{"formula": "LaIr3Zn2", "sg": "#191", "case": "neutral Zn_i center, 36-atom cell", "xc": "DFT (PBEsol)", "average DOS within approximately ±0.4 eV of the Fermi level [states/eV per atom]": 0.738}
{"formula": "Sc5CuS8", "sg": "#216", "case": "neutral Cu_S center (next to 4 Sc), 28-atom cell, from the pure elements", "xc": "DFT-LDA", "remark": "doubtful: it includes the strain energy of another functional's geometry", "energy of formation [eV]": 5.22}